First-principles data

Within transition-state theory on HSE06-D3(BJ)//r²SCAN+rVV10, the reaction O-[C4H12NSi]* + Mo(NtBu)2(NMe2)2 → O-Mo(NtBu)2(NMe2)* + [C4H12NSi]NMe2 (Mo(NtBu)2(NMe2)2 = bis(tert-butylimido)bis(dimethylamido)molybdenum) at a full inhibitor layer of bis(dimethylamino)dimethylsilane (bound by SiMe2(NMe2)2 + H* → SiC4H12N* + C2H7N; 2.1 per nm²), less one molecule per cell, on a-SiO2 with a surface OH coverage of 4.1 per nm² (supercell area 1.45 nm², p_gas = 10 Pa) (remark: not checked against measurements; one patch of a glass that a learned potential made; the reference layer relaxed to a lower form; the slab has a lower form; with estimated vibrations) is found to have a lg(k/s⁻¹) for the reaction starting from the adsorbed state, 250 °C of -9.4.